{"formula": "Si dangling bond (backed by two Si and one Ge) with added Cl near the interface of HfO2/SiO2 on Si0.5Ge0.5(001) strained to Si", "case": "0.6 Å below interface 1 on the Si0.5Ge0.5 side, top SiO2/Si0.5Ge0.5(001) interface", "xc": "HISS", "remark": "one site in one model; shallow levels aren't counted; a lower structure may be missing", "stable charge across the gap of Si0.5Ge0.5 [e]": 0.00}
{"formula": "an O vacancy holding one H in amorphous Sn-Zn oxide (Sn:Zn = 1:1)", "case": "charge -1, with H bonded to Zn at 1.75 Å, Sn at 1.79 Å, and 2.66 Å from the nearest O", "xc": "r2SCAN meta-GGA", "remark": "a learned potential made the glass; this method's wavenumbers just missed their lab check", "highest harmonic wavenumber of H [cm-1]": 1678, "Bader charge of H [e]": -0.45}
{"formula": "sixfold-coordinated site on ScF3(100)", "case": "reaction Sc* + 3 F* + 2 HBr(g) → Sc vacancy + ScFBr2(g) + 2 HF(g) at a top Sc atom (originally bonded to 6 F), lateral cell area of 1.62 nm²", "xc": "HSE06-D3(BJ)//r2SCAN+rVV10", "remark": "r2SCAN+rVV10 missed its lab check on which materials etch; includes a rearrangement of the surface; the vacancy's form may be peculiar to r2SCAN+rVV10", "overall reaction energy per atom removed [eV]": 5.11}
{"formula": "solid Hf(C6H10NO2)2(OtBu)2 (C6H10NO2 has SMILES CC([O-])=CC(=O)N(C)C)", "case": "hypothetical molecular crystal isostructural with its titanium counterpart, space group C2/c, 2 formula units per primitive cell", "xc": "r2SCAN+rVV10//rev-vdW-DF2", "remark": "the same calculation in rev-vdW-DF2 missed its lab check on differences between like compounds", "sublimation enthalpy at 298 K [kJ/mol]": 160.4}
{"formula": "near-interface carbon interstitial in SiO2/4H-SiC(1-100)", "case": "5.1 Å deep in a-SiO2 from interface 2, coordination 1 O + 1 Si (q = +2), 1 O + 2 Si (q = -2)", "xc": "HISS", "remark": "one site in one model; includes a wider rearrangement of the stack; the defect moves or rebonds away from this site; not converged with the cell's size; the same calculation in HSE06 missed its lab check", "transition level above valence band of 4H-SiC (+2/0) [eV]": 1.42}
{"formula": "SiO2 on Si(111)", "case": "O atom (bonded to 2 Si at 1.63 to 1.64 Å with an angle of 150°; 0.0 Å from the defect's centre; 4.2 Å into the amorphous SiO2 from the interface) at an O dangling bond (backed by one Si) (charge 0; spin moment 1 μB; 4.2 Å into the amorphous SiO2 from the interface) in a stack", "xc": "HSE06 ΔSCF", "remark": "atoms' shifts narrowly missed their lab check; one small model of the interface; the mean of any spin-split line; atoms move off their sites; the defect has rebonded away from its first site", "core-level O 1s binding-energy shift (relative to the mean line inside the amorphous SiO2 without the defect) [eV]": -0.11}
{"formula": "dissociation of adsorbed Al(Me-amd) into adsorbed Al and adsorbed Me-amd on Co(0001)", "case": "Me-amd: N,N'-dimethylacetamidinate", "xc": "r2SCAN+rVV10//rev-vdW-DF2", "remark": "this method puts whole depositions too far uphill", "reaction energy (each species adsorbed separately) [eV]": 1.00}
{"formula": "CH3CH on (131)-oriented C54 TiSi2 with a mixed Si/Ti terminating layer (crystal axes chosen so that a < b < c)", "xc": "rev-vdW-DF2", "remark": "this method missed its lab check", "formation energy (against CH4(g) and H2(g)) [eV]": 0.77}